Calculations on Cr2IrB2 in P4/mbm, No. 127 with DFT-PBEsol yield a formation energy of -0.36 eV per atom.
Calculations on ZnCN2 in R3m, No. 160 with DFT-HSE06 yield a formation energy of -0.02 eV per atom.
With DFT-r2SCAN, we obtain for Bi2ScAlO6 in R3, No. 146 a formation energy of -2.40 eV per atom.
Experimentally, K2PtCl4 (P4/mmm) has a formation enthalpy of -1054.4 kJ/mol (298 K). With DFT-PBE, we obtain for K2PtCl4 in P4/mmm, No. 123 a formation energy of -1.39 eV per atom.
With DFT-PBEsol, we obtain for ScHfCuZn in P4mm, No. 99 a formation energy of -0.23 eV per atom.
Calculations on Sb2SiO5 in C2/c with DFT-PBEsol yield a formation energy of -1.88 eV per atom.
Calculations on SrPtGe3 in I4mm, No. 107 with DFT-r2SCAN yield a formation energy of -0.66 eV per atom.
Calculations on ordered NbO2I0.5Br0.5 in Pm, No. 6 with rev-vdW-DF2 yield a formation energy of -2.18 eV per atom.
Calculations on LiLaCdSb2 in P3m1 with DFT-r2SCAN yield a formation energy of -0.90 eV per atom.
Calculations on ordered NaTa0.5Nb0.5S2 in P-6m2, No. 187 with DFT-r2SCAN yield a formation energy of -1.40 eV per atom.
Experiment gives RbBCl4 (phase not stated) a formation enthalpy of -220.7 kcal/mol. Calculations on RbBCl4 in I41/a, No. 88 with r²SCAN+rVV10 yield a formation energy of -1.58 eV per atom.
With DFT-r2SCAN, we obtain for Na3BeF5 in P4/nmm, No. 129 a formation energy of -3.18 eV per atom.